When the gas-phase dissociative ionization e⁻ + Mo(NMe2) → Mo + NMe2⁺ + 2 e⁻ is calculated with CCSD(T)//ωB97X-D3(BJ) (remark: not checked against measurements; a ground state's spin is unsure; the ion is taken intact, though it has a lower isomer), the 0 K thermochemical limit for the reaction is 11.18 eV.